According to HSE, Mn on Si's site in Si2N2O in Cmc21 (charge -2, spin 5/2, about C1 symmetry) has a sum of Mn atomic spin populations of 4.54 electrons, a sum of N atomic spin populations of 0.25 electrons, a sum of O atomic spin populations of 0.11 electrons and a sum of Si atomic spin populations of 0.10 electrons.